Compound  Space group  System  Functional  Remark  Result  experiment
NbFeF6  Fm-3m  -  DFT (PBEsol)  -  magnetization M 0.38 Bohr magnetons per atom  -
Ga6Zn6Cr  C2/m  -  v2-sregTM  -  magnetization M 0.23 Bohr magnetons per atom  -
NaCl-type mercury selenide  -  at 4.5 GPa  HSE12s  -  calculated electronic band gap 0.00 eV  HgSe (F-43m) at ambient pressure: band gap 0.0 eV (zero-gap material)
C10Br8N2  P21/c  -  optPBE-vdW  -  calculated smallest direct gap 2.257 eV  -
LaCu2AsP  Fmm2  -  DFT (r2SCAN)  -  volume 17.9 Å^3/atom  -
beta-yttrium disilicate  C2/m  at 3 GPa  hybrid DFT (HSE06)  -  calculated electronic band gap 6.69 eV  -
PbSrCu2Lu2S6  Amm2  -  HISS  doubtful  electron effective mass 0.60 m_0  -
Co3MoW2  Pmm2  at 1.5 GPa  MS-B86bl  -  calculated electronic band gap 0.00 eV  -
ReSn2S3Se3  Cm  -  hybrid DFT (HSE06)  -  calculated electronic band gap 0.00 eV  -
Cu7Ag3  C2/m  -  PET-MAD-S 1.6 (machine-learned potential)  -  volume 13.3 Å^3/atom  -
AuNCO  Cmcm  -  TPSS  doubtful: it includes the strain energy of another functional's geometry  enthalpy of formation 0.45 eV per atom  -
W3Au  Pm-3n  -1.6% uniaxial strain along [111]  v2-sregTM  -  calculated electronic band gap 0.00 eV  -
AlZn4Zr5  P4/mmm  -  r²SCAN+SOC  -  volume 18.5 Å^3/atom  -
IrNbPb2O6  Fm-3m  in the Ba2NbIrO6 lattice  DFT (r2SCAN)  doubtful  m_h* (harmonic average over directions) 1.710 m_0  -
SnCuBaF6  C2  -  LDA+U  -  magnetization M 0.11 Bohr magnetons per atom  -
Co2Ni2Cu3  Imm2  -1% uniaxial strain along [001]  EAM (force field)  -  volume 11.3 Å^3/atom  -
Li4Si2S5O  Cm  -  RS-DDH+SOC  -  calculated smallest direct gap 3.065 eV  -
Ti2HfTe6  P-31m  P-31m ordering, 67% unlike pairs  r²SCAN+D3(BJ)  -  volume 28.1 Å^3/atom  -
TaLaSrBaO6  Cm  -  vdW-DF-C09  -  electron effective mass 0.83 m_0  -
Cr2Ti2HfN5  R3m  -  optB86b-vdW  -  calculated electronic band gap 0.00 eV  -
Al2Cu3Sr  P6/mmm  -  SevenNet-0 (machine-learned potential)  -  enthalpy of formation -0.25 eV per atom  -
Al2TaC2  C2/c  -  DFT (PBEsol)  -  DOS within ~0.2 eV of E_F 0.261 states/eV per atom; G_Hill 80.74 GPa; isotropic Young's modulus in the Voigt–Reuss–Hill (VRH) scheme 210.6 GPa; Poisson's ratio (Voigt–Reuss–Hill average) 0.304; polycrystalline longitudinal elastic wave velocity v_l 6.232 km s⁻¹; transverse sound velocity v_t of the polycrystalline aggregate 3.307 km s⁻¹  -
HgAu2Sc3  P4/mmm  -  DFT (PBEsol)  -  volume 19.5 Å^3/atom  -
C18H24N2O4  P-1  at 2 GPa  r²SCAN0  -  calculated smallest direct gap 2.385 eV  -